Calculated properties

[DFT (r2SCAN)] Dy3Ni6Al2 intermetallic (space group #229): calculated density = 8.56 g/cm³, signed distance to the hull of all other phases (positive above) = -20 meV atom⁻¹, electronic density of states at the Fermi level N(EF) = 0.56 per eV per atom
[DFT (r2SCAN)] iron tin germanide (Fe3SnGe2) (space group #191): magnetic polarization (J = μ_0M) from r2SCAN = 0.00 T